{"compound": "La4SiO2", "space_group": "R-3m", "method": "r2SCAN+rVV10", "ΔEf [eV/atom]": -1.81}
{"compound": "α-Ga4GeO8", "space_group": "C2/m", "method": "r2SCAN meta-GGA", "bulk elastic modulus [GPa]": 176}